CaIrF6·2H2O (space group P21/c, monoclinic)
functional: DFT (r2SCAN)
2p orbital population per F atom (occupied states): 5.6
occupied F 2p band center relative to the valence band maximum: -4.58 eV

Nd3KTe8 (space group P21/c, monoclinic)
functional: r2SCAN+rVV10
3p orbital population per K atom (occupied states): 6.0
occupied K 3p band center relative to the valence band maximum: -13.98 eV
5d orbital population per Nd atom (occupied states): 2.0
5s orbital population per Te atom (occupied states): 1.8
occupied Te 5s band center relative to the valence band maximum: -10.66 eV
5p orbital population per Te atom (occupied states): 4.4

Ag5MnSe5 (space group C2/m)
functional: DFT (r2SCAN)
4d orbital population per Ag atom (occupied states): 9.8
centre of gravity of the occupied Ag 4d states with respect to the Fermi energy: -4.14 eV
3d orbital population per Mn atom (occupied states): 5.3
centre of gravity of the occupied Mn 3d states with respect to the Fermi energy: -3.46 eV
4p orbital population per Se atom (occupied states): 4.8
centre of gravity of the occupied Se 4p states with respect to the Fermi energy: -3.20 eV

Ca3Ru4Ga4 (space group I-43m)
functional: DFT (r2SCAN)
4d orbital population per Ru atom (occupied states): 7.5
centre of gravity of the occupied Ru 4d states with respect to the Fermi energy: -2.08 eV
4s orbital population per Ga atom (occupied states): 1.3
centre of gravity of the occupied Ga 4s states with respect to the Fermi energy: -6.40 eV
4p orbital population per Ga atom (occupied states): 2.4
centre of gravity of the occupied Ga 4p states with respect to the Fermi energy: -2.30 eV

Pd8Mg2As (space group P4/mmm, tetragonal)
functional: DFT (r2SCAN)
4d orbital population per Pd atom (occupied states): 9.4
centre of gravity of the occupied Pd 4d states with respect to the Fermi energy: -2.62 eV
4s orbital population per As atom (occupied states): 1.6
centre of gravity of the occupied As 4s states with respect to the Fermi energy: -12.23 eV
4p orbital population per As atom (occupied states): 3.4
centre of gravity of the occupied As 4p states with respect to the Fermi energy: -4.90 eV

Sr2RhIrIn4 (space group Amm2)
functional: DFT (r2SCAN)
5p orbital population per In atom (occupied states): 2.2
centre of gravity of the occupied In 5p states with respect to the Fermi energy: -2.61 eV

BiYCaSrO6 (space group P-1, triclinic)
functional: DFT (r2SCAN)
2p orbital population per O atom (occupied states): 5.1
occupied O 2p band center relative to the valence band maximum: -1.27 eV

Ga12HfY3 (space group P4/mmm, tetragonal)
functional: DFT (r2SCAN)
4d orbital population per Y atom (occupied states): 2.5
centre of gravity of the occupied Y 4d states with respect to the Fermi energy: -2.73 eV
5d orbital population per Hf atom (occupied states): 3.2
centre of gravity of the occupied Hf 5d states with respect to the Fermi energy: -2.86 eV
4s orbital population per Ga atom (occupied states): 1.1
centre of gravity of the occupied Ga 4s states with respect to the Fermi energy: -6.21 eV

Hg2NpO4 (space group P-1)
functional: r2SCAN+rVV10
2p orbital population per O atom (occupied states): 4.6
occupied O 2p band center relative to the valence band maximum: -3.00 eV

Al3NiTi3Si2 (space group P-62m, hexagonal)
functional: DFT (r2SCAN)
3p orbital population per Si atom (occupied states): 3.1
centre of gravity of the occupied Si 3p states with respect to the Fermi energy: -3.70 eV

AgCu3Sc4 (space group Pmmm, orthorhombic)
functional: DFT (r2SCAN)
3d orbital population per Sc atom (occupied states): 1.9
centre of gravity of the occupied Sc 3d states with respect to the Fermi energy: -1.83 eV
3d orbital population per Cu atom (occupied states): 9.7
centre of gravity of the occupied Cu 3d states with respect to the Fermi energy: -3.29 eV
4d orbital population per Ag atom (occupied states): 9.7
centre of gravity of the occupied Ag 4d states with respect to the Fermi energy: -5.63 eV

MgTi2FeIr2Al2 (space group P-4m2)
functional: DFT (r2SCAN)
3p orbital population per Al atom (occupied states): 2.7
centre of gravity of the occupied Al 3p states with respect to the Fermi energy: -3.52 eV

C11H12Cl3NO3 (space group P-1, triclinic)
functional: r2SCAN+rVV10
2p orbital population per C atom (occupied states): 2.6
occupied C 2p band center relative to the valence band maximum: -4.72 eV
1s orbital population per H atom (occupied states): 0.7
occupied H 1s band center relative to the valence band maximum: -5.43 eV
2p orbital population per O atom (occupied states): 4.6
occupied O 2p band center relative to the valence band maximum: -3.82 eV

Ga4Rh3 (space group R-3m, rhombohedral)
functional: DFT (r2SCAN)
4d orbital population per Rh atom (occupied states): 8.4
centre of gravity of the occupied Rh 4d states with respect to the Fermi energy: -2.71 eV
4s orbital population per Ga atom (occupied states): 1.0
centre of gravity of the occupied Ga 4s states with respect to the Fermi energy: -7.30 eV
4p orbital population per Ga atom (occupied states): 2.0
centre of gravity of the occupied Ga 4p states with respect to the Fermi energy: -3.99 eV

SnAgLaTe3 (space group P21/m, monoclinic)
functional: r2SCAN+rVV10
4d orbital population per Ag atom (occupied states): 9.9
occupied Ag 4d band center relative to the valence band maximum: -4.57 eV
5d orbital population per La atom (occupied states): 1.9
4f orbital population per La atom (occupied states): 0.2
occupied La 4f band center relative to the valence band maximum: -1.64 eV
5s orbital population per Sn atom (occupied states): 1.9

C19H14N4OS (space group P-1, triclinic)
functional: r2SCAN+rVV10
2p orbital population per N atom (occupied states): 3.3
occupied N 2p band center relative to the valence band maximum: -4.34 eV
3p orbital population per S atom (occupied states): 3.8
occupied S 3p band center relative to the valence band maximum: -2.61 eV